Calculated properties

compound; symmetry; case; method; N(E) within ~0.4 eV of EF [states/eV per atom]
Zr4NbZn3; P4/mmm; Na substituting for Zr (next to 4 Nb, 4 Zn and 6 Zr), 25% Na; r²SCAN; 0.804